DFT results

Task: estimate the r2SCAN meta-GGA result for an In dangling bond (backed by two As and two O) near the Al2O3/In-terminated InAs(001) interface (1.0 Å into the InAs from interface 1, the upper cation-terminated (001) face of InAs against Al2O3, total charge +1, reaction: In-H → bare In + H in a nearby bond) (remark: one path at one site in one model; the bonds that change differ from those named; may include a change elsewhere in the stack; not checked against measurements).
Answer: TS energy w.r.t. neutral passivated site + h⁺ at E_VBM(InAs) 0.32 eV